First-principles data

crystal	symmetry	functional	result	measured
Al2Rh5As	Pbam, No. 55	r2SCAN meta-GGA	computed energy band gap 0.00 eV	-
FeCu2SiSe4	I-42m, No. 121	r2SCAN meta-GGA	magnetization M 0.00 Bohr magnetons per atom	-
InAg16Ca7Te16	P-3m1, No. 164	HSEsol	max. atomic moment 0.12 μB; magnetization 0.01 T	-
Bi2Mg2Ca	P-3m1, No. 164	r2SCAN+rVV10	D_calc 5.66 g/cm3; ΔE vs. competing phases -93 meV/atom; cohesive energy 2.89 eV per atom	density = 5.8 g/cm³ (Al2CaSi2 type, direct density measurement)